Q: What does HSE12s give for VMoPt₁₂Pd₂ [I4/mmm, #139]?
A: The DOS within ~0.4 eV of E_F is 0.729 states/eV per atom and the ΔE_mix vs. P4/mmm VPt₆Pd and P4/mmm MoPt₆Pd is 0.777 meV/atom.

Q: What does DFT (r2SCAN) give for Sc2Al3InTe8 [C2/m]?
A: The DOS within ~0.4 eV of E_F is 0.366 states/eV per atom and the ΔE_mix vs. Imma ScIn₂Te₄ and Imma ScAl₂Te₄ is 0.807 meV/atom.

Task: estimate the v2-sregTM result for WAl₄ [P1, #1].
Answer: DOS within ~0.4 eV of E_F 0.325 states/eV per atom

Q: What does hybrid DFT (HSE06) give for neutral Rh_Hf (next to 9 Hf and 4 Rh) in Hf₄RhCu [P4/mmm, #123] (24-atom supercell)?
A: The DOS within ~0.4 eV of E_F is 0.533 states/eV per atom.

Task: estimate the r²SCAN+rVV10 result for Mn substituting for Cu (site 6 of 7) in Ni5Cu7 [P3m1] (14.3% Mn).
Answer: DOS within ~0.4 eV of E_F 0.795 states/eV per atom, spin polarization around the Fermi energy -53.61 %, net spin magnetization integrated over the cell 6.434 Bohr magnetons and highest spin magnetic moment among all atomic sites 3.378 Bohr magnetons

Q: What does DFT (r2SCAN) give for Zn substituting for Ni (next to 11 Ni and 1 Si) in Ni8Si [I4/mmm] (1 in 24)?
A: The DOS within ~0.4 eV of E_F is 0.957 states/eV per atom, the spin polarization around the Fermi energy is -52.66 % and the highest spin magnetic moment among all atomic sites is 0.570 Bohr magnetons.

Task: estimate the hybrid DFT (HSE06) result for In substituting for Al (10-fold site) in Hf2TiRh2NiAl3 [Amm2] (1 in 9).
Answer: DOS within ~0.4 eV of E_F 0.281 states/eV per atom

Task: estimate the DFT (PBEsol) result for ZnB₂CrO₆ [R-3, #148].
Answer: DOS within ~0.4 eV of E_F 0.329 states/eV per atom, spin polarization around the Fermi energy 99.99 % and highest spin magnetic moment among all atomic sites 1.828 Bohr magnetons